α-NaH2N (Fddd) (+1.5% uniaxial strain along [001]) was studied in PBEsol, where its lowest ω_opt(Γ) (< 0 if imaginary) equals -41.02 cm⁻¹, its average electronic part of the relative permittivity equals 2.635 and its static refractive index n(0) averaged over directions equals 1.623. Within PBE, an atomically thin sheet of HgZnBr4 is found to have a valence band maximum below the vacuum level of 6.8 eV.